Calculated properties

TlMgAlBr7 in P-3 by r²SCAN+rVV10 => density 4.47 g/cm³, energy above competing phases 70 meV/atom, cohesive energy 3.00 eV/atom
Gd$_{2}$NbB$_{6}$ in P6/mmm, No. 191 by GGA-PBE => density 7.84 g/cm³, energy above competing phases 7 meV/atom, cohesive energy 6.39 eV/atom, states at Fermi level 0.23 per eV per atom
HfIr2 in P63/mmc by r²SCAN => density 18.84 g/cm³, cohesive energy 7.60 eV/atom, states at Fermi level 1.351 per eV per atom
Nb$_{2}$IrAl$_{3}$ in P6$_{3}$/mmc, No. 194 by r²SCAN => density 8.22 g/cm³, cohesive energy 5.83 eV/atom, states at Fermi level 0.52 per eV per atom
BiB3O6 in R3 by r²SCAN => density 6.55 g/cm³, energy above competing phases 81 meV/atom, cohesive energy 6.02 eV/atom; vs observed: BiB3O6 (C2): density = 4.8969 g/cm³ (single crystal)
NaAg$_{4}$Pb$_{2}$O$_{6}$ in P31m, No. 157 by r²SCAN => density 8.08 g/cm³, energy above competing phases 29 meV/atom, cohesive energy 3.45 eV/atom, states at Fermi level 0.10 per eV per atom
NaBaAlF$_{6}$ in F-43m, No. 216 by GGA-PBE => density 3.67 g/cm³, energy above competing phases 36 meV/atom, cohesive energy 4.98 eV/atom
CaEuO$_{2}$ in R-3m, No. 166 by r²SCAN => density 6.20 g/cm³, energy above competing phases 37 meV/atom, cohesive energy 5.57 eV/atom, states at Fermi level 0.28 per eV per atom
Sc2Ti3Si3 in P63/mcm by GGA-PBE => density 3.86 g/cm³, cohesive energy 5.36 eV/atom, states at Fermi level 0.51 per eV per atom
ZrSnSe$_{3}$ in P3m1, No. 156 by r²SCAN+rVV10 => density 5.40 g/cm³, energy above competing phases 46 meV/atom, cohesive energy 4.60 eV/atom
TmPt2Al in R-3m by GGA-PBE => density 13.64 g/cm³, states at Fermi level 0.31 per eV per atom
Cu4SnS5 in I-4 by GGA-PBEsol => density 4.83 g/cm³, states at Fermi level 0.49 per eV per atom